Crystal & System & Functional & Remark & Result \\
\hline
tetragonal (P42/nmc) HfO2 with V on 6.25% of the cation sites and N on 3.12% of the anion sites & stress-free, one quasi-random Hf30V2O62N2 cell & r2SCAN+rVV10 & not checked against measurements; the tetragonal cell is distorted, and is tetragonal only on average & mean optical permittivity 4.97 \\
atomic H coadsorbed with 7.8 preadsorbed O atoms per nm² on Ir(111) & slab cell with a surface area of 1.03 nm² & r2SCAN+rVV10//rev-vdW-DF2 & the same calculation in rev-vdW-DF2 missed its lab check on clean surfaces & formation energy (against H2(g)) -0.22 eV; change in adsorption energy from the clean surface (positive if weaker) 0.41 eV \\